{"formula": "InSeO3F(010) surface", "sg": "P-1", "case": "film 12.4 angstroms in thickness", "xc": "GGA-PBEsol", "γ_surf [J m-2]": 0.43}
{"formula": "CoNiPt2Se8", "sg": "P1", "xc": "GGA-PBEsol", "remark": "doubtful: it includes the strain energy of another functional's geometry", "E_mix (ref. CoPtSe4 and NiPtSe4, both P1) [meV/atom]": -4.287}
{"formula": "CrPd2O6", "case": "sheet", "xc": "HSEsol", "calculated energy gap between occupied and unoccupied states [eV]": 1.426, "maximum site-projected spin moment [Bohr magnetons]": 2.032}
{"formula": "CuZnBi", "sg": "F-43m", "xc": "r2SCAN meta-GGA", "mean density of states in a window of roughly ±0.2 eV centred on EF [states/eV per atom]": 0.305, "Fermi velocity averaged over the Fermi surface [10⁵ m/s]": 10.66}
{"formula": "Sc3Hf", "sg": "Pmmn", "xc": "GGA-PBEsol", "average volume per atom [Å^3/atom]": 22.8}
{"formula": "Ti8C3N2", "sg": "C2/m", "xc": "r2SCAN meta-GGA", "ΔHf [eV/atom]": -1.21}
{"formula": "CrClBr2", "sg": "C2/m", "case": "nanosheet, 1L", "xc": "HSE06 hybrid DFT", "calculated Eg [eV]": 3.28}
{"formula": "Mg6Sn5Bi(001) surface", "sg": "Immm", "case": "film 21.7 angstroms in thickness", "xc": "HSE06 hybrid DFT", "calculated Eg [eV]": 0.00}
{"formula": "Mo3Rh5", "sg": "Amm2", "case": "neutral Rh-site vacancy (site 1 of 3), supercell size: 32 atoms", "xc": "HISS", "mean density of states in a window of roughly ±0.4 eV centred on EF [states/eV per atom]": 0.592}
{"formula": "Zr8CN7", "sg": "P4/mmm", "case": "neutral N vacancy (site 4 of 4), 32-atom cell, from the pure elements", "xc": "r2SCAN+SOC", "remark": "doubtful: it includes the strain energy of another functional's geometry", "defect formation enthalpy ΔHf [eV]": 3.49}
{"formula": "Ga8PAs7", "sg": "Cmm2", "xc": "GW (G0W0@r2SCAN)", "remark": "doubtful: the step to a band edge, which was taken from another method's bands, may not hold here", "calculated maximum gap around the Fermi energy [eV]": 1.448, "calculated energy gap between occupied and unoccupied states [eV]": 1.448}
{"formula": "TiTaCo2(110) surface", "sg": "P4/mmm", "case": "film 6.0 angstroms in thickness", "xc": "DFT-LDA", "mean density of states in a window of roughly ±0.2 eV centred on EF [states/eV per atom]": 1.022}
{"formula": "Pb3GeSe4", "sg": "Pm", "xc": "HLE17", "me* [m_0]": 0.39}
{"formula": "La6GaSn2(10-10) surface", "sg": "P-62m", "case": "film 7.1 angstroms in thickness", "xc": "PET-OMAD-S (machine-learned potential)", "γ_surf [J m-2]": 0.71}
{"formula": "SrAu2P", "sg": "I-4m2", "xc": "HSE06 hybrid DFT", "remark": "doubtful: it includes the strain energy of another functional's geometry", "ΔHf [eV/atom]": -0.67}
{"formula": "layered antiperovskite Na4OI2", "case": "Se on the I site, 1/10 substitution", "xc": "AM05", "total spin magnetic moment of the cell [Bohr magnetons]": 1, "maximum site-projected spin moment [Bohr magnetons]": 0.259}